Calculated properties

Formula & Symmetry & Method & Wavenumber of the most intense infrared band [cm⁻¹] & Intensity of the strongest IR band [km/mol] & Total integrated IR intensity [km/mol] & Highest polar longitudinal optical phonon frequency [cm⁻¹] \\
\hline
Sr$_2$YMoO$_6$ & #12 & r²SCAN+U and HSE06 & 535 & 2042 & 12410 & 759 \\
IrTa(PO4)3 & P1 & r²SCAN and HSE06 & 943 & 3349 & 24384 & 1247 \\